Calculated properties

* Ca3Ge4Ir4 in I-43m, (100) surface, terminated by a half-occupied layer of Ca over 2 Ir: r2SCAN WF 2.81 eV
* CrN in Immm, (011) surface, terminated by a half-occupied layer of N over Cr: r2SCAN energy of filled surface states above the top of the valence band 0.12 eV, tensile surface stress τ averaged over in-plane directions 0.7 N/m